Task: estimate the r²SCAN+rVV10 result for C4H2O4 [P21/m].
Answer: D<sub>calc</sub> 2.02 g/cc, energy relative to competing phases 303 meV per atom and cohesive energy (E<sub>coh</sub>) 5.33 eV per atom

Q: What does r²SCAN give for HfTi<sub>2</sub>Ni<sub>9</sub> [Cmcm]?
A: The D<sub>calc</sub> is 9.42 g/cc, the energy relative to competing phases is 6 meV per atom, the cohesive energy (E<sub>coh</sub>) is 5.27 eV per atom and the electronic DOS g(E<sub>F</sub>) is 0.16 per eV per atom.